Computed values

- WCoPt in Imm2: r²SCAN formation enthalpy -0.08 eV/atom
- Au4SiSe4 in Pban, No. 50: r²SCAN+rVV10 formation enthalpy -0.14 eV/atom
- V2O5 (vanadium(V) oxide) in Pmmn, No. 59: HSE formation enthalpy -2.35 eV/atom [lab value: formation enthalpy -373 kcal/mol (298 K)]
- Li2MgThS4 in I-42m, No. 121: r²SCAN formation enthalpy -1.72 eV/atom
- CaIn3Se4 in Pm-3m: r²SCAN+rVV10 formation enthalpy -0.99 eV/atom
- SmTaO4 (samarium tantalate) in Cmc21, No. 36: r²SCAN formation enthalpy -3.47 eV/atom
- CsRb2VTe4 in P212121: r²SCAN+rVV10 formation enthalpy -0.95 eV/atom
- Sr2AlRhO6 in Fm-3m, No. 225: GGA-PBEsol formation enthalpy -2.28 eV/atom
- CdAl3As3Se in R3m, No. 160: r²SCAN formation enthalpy -0.60 eV/atom
- MgMnF4 in P21/c: r²SCAN+U formation enthalpy -3.40 eV/atom
- PdPt3Th2Se8 in P-1: r²SCAN+rVV10 formation enthalpy -1.03 eV/atom
- MgCrCo2P2 in P21/m, No. 11: r²SCAN formation enthalpy -0.57 eV/atom
- Ba3Mo2O8 in C2/c, No. 15: r²SCAN+U formation enthalpy -2.65 eV/atom
- W9O22N2 in Cmmm, No. 65: GGA-PBEsol formation enthalpy -2.02 eV/atom
- TiGe2O6 in P42/mnm, No. 136: r²SCAN formation enthalpy -2.29 eV/atom
- Zr2Se3 in R-3: r²SCAN+rVV10 formation enthalpy -1.58 eV/atom